First-principles data

RbNiO6I (P312) (pressurized to 6 GPa) was studied in DFT-PBEsol (remark: doubtful: two programs disagree under PBEsol), where its imaginary refractive index (589 nm) equals 0.764, its RI at 193 nm equals 1.107 and its imaginary refractive index (193 nm) equals 0.421. TiIr (Pmma) was studied in SCAN (remark: doubtful), where its imaginary refractive index (589 nm) equals 3.038. Within MGGAC, As4Se2S3 (C2/c) (remark: doubtful) is found to have an imaginary refractive index (589 nm) of 0.289. Ti4TaCu5 (P4/mmm) was studied in DFT-PBEsol (remark: doubtful: two programs disagree under PBEsol), where its imaginary refractive index (589 nm) equals 2.884.